{"compound": "dinickel silicide (Ni2Si)", "space_group": "Pnma", "system": "freestanding 0.64-nm-diameter nanowire oriented along the [001] direction, wire stoichiometry Ni14Si7, 21 atoms in the 1D unit cell", "method": "r²SCAN", "remark": "magnetic here, unlike the bulk, perhaps spuriously; functionals differ widely on its moments; another spin state competes; another spin state is nearly tied, and may conduct very differently", "N(EF) [states/(eV atom)]": 0.371}
{"compound": "a-Ru24Mo36N40", "system": "quenched from the melt", "method": "LDA on PBEsol geometries", "remark": "a learned potential made the glass", "electronic density of states at the Fermi energy [states/(eV atom)]": 0.56}
{"compound": "amorphous Ru54Al36O10", "system": "melt-quenched", "method": "r²SCAN on PBEsol geometries", "remark": "its elements have begun to separate, so it may depend on the cell's size; a learned potential made the glass", "electronic density of states at the Fermi energy [states/(eV atom)]": 0.63}
{"compound": "nickel monoaluminide (NiAl)", "space_group": "Pm-3m", "system": "randomly distributed Zr_Al substitutional defects, 2.8 defects per 100 lattice sites, i.e. 6% of the Al sublattice", "method": "LDA on PBEsol geometries", "N(EF) [states/(eV atom)]": 0.39}
{"compound": "Pt2Al3", "space_group": "P-3m1", "system": "free-standing 2.99 nm thick (10-10) film, 25 atomic layers, both faces Al-terminated", "method": "PBEsol on rescaled r²SCAN geometries", "N(EF) [states/(eV atom)]": 0.154}
{"compound": "copper dialuminide (CuAl2)", "space_group": "I4/mcm", "system": "randomly distributed Nb_Al substitutional defects, 6.2 defects per 100 lattice sites, i.e. 9% of the Al sublattice", "method": "LDA on PBEsol geometries", "N(EF) [states/(eV atom)]": 0.38}
{"compound": "titanium (Ti)", "space_group": "P63/mmc", "system": "free-standing (10-11) slab, 0.45 nm thick,, 4 atomic layers, Ti termination top and bottom, bulk-truncated d12 = 0.37 Å", "method": "r²SCAN", "remark": "magnetic here, unlike the bulk, perhaps spuriously", "N(EF) [states/(eV atom)]": 0.0839}
{"compound": "TiSi2", "space_group": "Fddd", "system": "randomly placed Ir atoms on Ti sites, 11.9 per 100 lattice sites, or 36% of the Ti sites", "method": "GGA-PBEsol", "remark": "a cell changed shape, which a film might not allow", "N(EF) [states/(eV atom)]": 0.34}
{"compound": "tantalum heminitride (Ta2N)", "space_group": "P-3m1", "system": "freestanding 0.81-nm-diameter nanowire oriented along the [2-1-10] direction, wire stoichiometry Ta8N4, 12 atoms in the 1D unit cell", "method": "r²SCAN", "remark": "magnetic here, unlike the bulk, perhaps spuriously", "N(EF) [states/(eV atom)]": 0.550}
{"compound": "AlOs", "space_group": "Pm-3m", "system": "freestanding 0.81-nm-diameter nanowire oriented along the [111] direction, wire stoichiometry Al10Os10, 20 atoms in the 1D unit cell", "method": "r²SCAN", "remark": "partly reconstructed from the ideal cut; magnetic here, unlike the bulk, perhaps spuriously; functionals differ widely on its moments; another spin state competes; another spin state is nearly tied, and may conduct very differently", "N(EF) [states/(eV atom)]": 0.474}
{"compound": "rhenium (Re)", "space_group": "P63/mmc", "system": "freestanding 0.97-nm-diameter nanowire oriented along the [2-1-10] direction, 14 atoms/cell", "method": "PBEsol on rescaled r²SCAN geometries", "N(EF) [states/(eV atom)]": 0.865}
{"compound": "Al2Sc", "space_group": "Fd-3m", "system": "free-standing (100) slab, 0.69 nm thick,, 7 atomic planes, top and bottom surfaces terminated by aluminum", "method": "r²SCAN", "remark": "the relaxation wasn't fully converged; magnetic here, unlike the bulk, perhaps spuriously; functionals differ widely on its moments", "N(EF) [states/(eV atom)]": 0.615}
{"compound": "Al3Ni2", "space_group": "P-3m1", "system": "freestanding 0.46-nm-diameter nanowire oriented along the [2-1-10] direction, wire stoichiometry Al3Ni2, 5 atoms in the 1D unit cell", "method": "PBEsol on rescaled r²SCAN geometries", "N(EF) [states/(eV atom)]": 0.397}